First-principles data

formula  space group  case  method  result
CsNi₃F₁₂  P-3, trigonal  -  PET-OMat, harmonic (on a structure that the potential relaxed and DFT didn't)  lowest Γ-point optical phonon frequency from a machine-learned potential (negative if imaginary) -22 cm^-1; MLIP highest zone-center phonon frequency without the non-analytical correction 587 cm^-1; highest phonon wavenumber calculated with a machine-learning force field 593 cm^-1
CsMn₄Sb₃  P4/mmm, tetragonal  -  r2SCAN+rVV10  cell volume per atom 27.9 A^3/atom
CoCrO₃  R3c, rhombohedral  -  r2SCAN+rVV10  density ρ 5.88 g cm⁻³; energy above the convex hull of competing phases 27 meV/atom; atomization energy per atom 5.37 eV/atom
chalcopyrite NaPN₂  I-42d, tetragonal  -  r²SCAN  shear modulus μ 92.6 GPa; E-modulus 228 GPa
Ti₄SiB  P4/nbm, tetragonal  -  r²SCAN  density ρ 4.55 g cm⁻³; energy above the convex hull of competing phases 107 meV/atom; atomization energy per atom 5.50 eV/atom; total density of states (TDOS) at E_F 0.65 per eV per atom
Te₈Se  C2, monoclinic  -  r2SCAN+rVV10  density ρ 6.08 g cm⁻³; energy above the convex hull of competing phases -2 meV/atom; atomization energy per atom 2.53 eV/atom
NaMn₂HO₂  Cmc2₁, orthorhombic  -  r²SCAN  max. atomic moment 3.60 μB; magnetization 0.00 T; energetic preference for ferromagnetism over the lowest-lying alternative ordering -196.8 meV per magnetic atom
Mg4Mn2GeO8  I4/mmm  start: HSE06  spin-polarised G₀W₀@HSE06  HSE06+G0W0 offset of the lowest empty d level above the conduction band minimum 2.52 eV